Calculated properties

conversion of Co(CO)4(g) + Si2H6(g) into CoSi2(s) + 4 CO(g) + 3 H2(g); r2SCAN+rVV10//rev-vdW-DF2 (remark: this method missed its lab check, putting depositions too far uphill); electronic reaction energy 0.71 eV; reaction free energy with each gas at 1 bar (200 °C) -2.34 eV; reaction free energy with each gas at 1 bar (300 °C) -2.92 eV; reaction free energy with each gas at 1 bar (400 °C) -3.49 eV
P-doped wurtzite Al0.67Sc0.33N (4.17% anion substitution), zero pressure, one Al32Sc16P2N46 SQS; PBEsol (remark: not checked against measurements); lattice constant a 3.291 Å; lattice constant c 5.045 Å
tetragonal (P42/nmc) phase of Hf0.5Zr0.5O2 doped with La on 12.5% of cation sites, with 3.12% of the O sites vacant for charge compensation, zero pressure, one Hf14Zr14La4O62 SQS; r2SCAN+rVV10 (remark: the tetragonal cell is distorted, and is tetragonal only on average); effective coordination number of La 7.6; mean bond length of La 2.442 Å; effective coordination number of Hf 6.7; mean bond length of Hf 2.139 Å; effective coordination number of Zr 6.6; mean bond length of Zr 2.152 Å
free-standing (001) slab of tetragonal (P42/nmc) ZrO2 with 6 cation layers, hkl in the 3.6 × 3.6 × 5.2 Å cell setting, 2 H2O/26 Å² adsorbed on each face; HSE06 on r2SCAN+rVV10 geometries (remark: not checked against measurements; the film left that phase as it relaxed, and what it became depends on the search; sensitive to the arrangement of H); magnitude of the difference between its faces' vacuum levels 0.00 eV
the reaction Cu(C2H5)* + H* → Cu* + C2H6* on Cu(111); rev-vdW-DF2 (remark: the saddle is only one stage's, and another may be higher; DFT didn't follow the whole path); Cu-C distance in the transition state (breaking bond) 2.00 Å; C-H distance in the transition state (forming bond) 1.91 Å; magnitude of the transition state's imaginary frequency (rigid slab) 577 cm-1; net Bader charge on the adsorbate in the transition state 0.13 e; zero-point correction to the forward barrier -0.03 eV
wurtzite gallium(III) nitride, substitutional Fe impurity at the Ga site complexed with a H interstitial defect (Fe_Ga–H_i), charge +1, C3v symmetry, local vibrational mode: the 3rd highest of 3, mostly of atoms other than the defect's H, in a phonon gap; r²SCAN (remark: its lab check passed, but had no case like this); isotope shift of the harmonic wavenumber (D in place of the defect's H) -8.0 cm-1; harmonic H/D wavenumber ratio (D in place of the defect's H) 1.017; isotope shift of the harmonic wavenumber (¹⁵N in place of ¹⁴N at an N 1.02 Å from the defect's H) -8.8 cm-1
perovskite LaScO3, (110) film at 0% biaxial strain, space group P-1, pseudocubic axes a ≤ b; PBEsol (remark: the same calculation in r2SCAN+rVV10 missed its lab check; r2SCAN+rVV10 missed a lab check of how strain shifts anatase's soft mode); soft-mode frequency along a 132 cm-1; soft-mode frequency along b 155 cm-1; soft-mode frequency along c 155 cm-1; soft-mode share of the ionic permittivity along a 0.60; soft-mode share of the ionic permittivity along b 0.30; soft-mode share of the ionic permittivity along c 0.28
NbRh3 [Pm-3m]; r2SCAN + Boltzmann transport (remark: this method missed its lab check); phonon-limited resistivity at 295 K 8.46 μΩ cm; phonon-limited resistivity at 373 K 11.0 μΩ cm; phonon-limited resistivity at 673 K 20.4 μΩ cm
gaseous NF, name: nitrogen monofluoride; ωB97M-V//ωB97X-D3(BJ) (remark: not checked against measurements); vertical ionization energy 12.67 eV; adiabatic ionization energy 12.19 eV; adiabatic electron affinity 0.25 eV; anion vertical detachment energy 0.65 eV
reaction SiH(NiPr2)(g) + e⁻ → SiH(g) + NiPr2⁻(g); B2GP-PLYP-D3(BJ)//ωB97X-D3(BJ) (remark: not checked against measurements); thermochemical threshold energy at 0 K 3.29 eV
electron-attachment-induced SiH3 loss from gas-phase SnH2(SiH3) giving SnH2⁻; CCSD(T)//ωB97X-D3(BJ) (remark: not checked against measurements); thermochemical threshold energy at 0 K 0.53 eV
Ga dangling bond (two As and one O neighbours) near the interface of Al2O3 on Ga-terminated GaAs(001), 0.5 Å into the GaAs from interface 2, the lower cation-terminated (001) face of GaAs against Al2O3, total charge 0, reaction: among the atoms of Ga• + HCl, a step that breaks Ga-As, O-Al, O-Al and O-H and forms Ga-H, Al-O and O-Al; LC-ωPBE (remark: one path at one site in one model; an end point may not be fully relaxed; may include a change elsewhere in the stack; not checked against measurements); reaction energy from separated reactants to separated products 0.60 eV
wurtzite AlN [P63mc], Sr on Al's site, charge -1, no free-carrier scattering, averaged over directions; r2SCAN + T-matrix and Boltzmann transport (remark: this method missed its lab check on dopants that give free carriers; the defect's scattering is probably a little low); lattice thermal conductivity at 300 K (1e17 defects/cm³) 341 W/(m K); lattice thermal conductivity at 300 K (1e18 defects/cm³) 322 W/(m K); lattice thermal conductivity at 300 K (1e19 defects/cm³) 249 W/(m K); lattice thermal conductivity at 300 K (1e20 defects/cm³) 115 W/(m K); lattice thermal conductivity at 300 K (1e21 defects/cm³) 33.0 W/(m K)
Er-substituted polar orthorhombic ZrO2 with Er on 6.25% of cation sites and 1.56% of the O sites vacant to compensate it, coherently strained (001) film, -2% biaxial, disorder represented by one Zr30Er2O63 quasirandom cell, single ferroelectric domain, 1-axis long, 3-axis parallel to the fluorite-referenced polarization; LDA (remark: not checked against measurements); piezoelectric constant e31 0.06 C/m²; piezoelectric constant e32 -1.93 C/m²; piezoelectric constant e15 0.11 C/m²; piezoelectric constant e24 0.93 C/m²
hexagonal tungsten monocarbide [P-6m2, hexagonal], isolated 1.75 nm thick (11-20) slab, 12 monolayers, 300 K, transport along [0001]; PBEsol + non-self-consistent spin-orbit coupling on rescaled r2SCAN geometries (remark: not checked against measurements; functionals differ widely on its moments); ballistic conductance per width 8.16 G₀/nm; ballistic conductance per cross-sectional area 0.363 ×10¹⁵ S/m²; ratio to the bulk's ballistic conductance per area 1.52; ratio to the bulk's conductivity (at the same constant relaxation time) 1.06
the third transition state in the aqueous cleavage of the Ge-Ge bond of GeH(OH)2-GeH3 (a cluster model of germanium) by HF2⁻, 3 further explicit waters, etchant at 1 mol/L, associative path; at this point: 2 H transfers; ωB97M-V/SMD//B3LYP-D4; intrinsic atomic orbital charge on the central Ge 1.54 e; intrinsic atomic orbital charge on the leaving Ge -0.17 e